{"formula": "hexagonal Hf6AlSn2", "sg": "P-62m", "xc": "r2SCAN", "Drude plasma frequency [eV]": 2.87, "Fermi-surface rms average of vF [×10⁵ m/s]": 3.78, "ρ·λ [×10⁻¹⁶ Ω m²]": 22.8, "plasma frequency along the direction where it is lowest [eV]": 1.97, "ħω_p (max) [eV]": 4.11, "product of resistivity and electron mean free path along the most favourable axis [×10⁻¹⁶ Ω m²]": 10.9}
{"formula": "monoclinic PdZr2Te4", "sg": "C2/m", "xc": "r²SCAN+rVV10", "Drude plasma frequency [eV]": 2.05, "Fermi-surface rms average of vF [×10⁵ m/s]": 4.00, "ρ·λ [×10⁻¹⁶ Ω m²]": 49.7, "plasma frequency along the direction where it is lowest [eV]": 1.83, "ħω_p (max) [eV]": 2.22, "product of resistivity and electron mean free path along the most favourable axis [×10⁻¹⁶ Ω m²]": 40.6}